First-principles data

TASK run on oxygen vacancy (V_O) close to the interface between amorphous HfO2 and amorphous In2O3, 6.5 Å into the amorphous In2O3 from interface 1, at a site bonded to 4 In (remark: one site in one model; shallow levels aren't counted; a lower structure may be missing) finished: most stable defect charge state with the Fermi energy at the amorphous In2O3 valence-band edge = 2 e, stable charge q with the Fermi energy at the amorphous In2O3 conduction-band edge = 0.00 e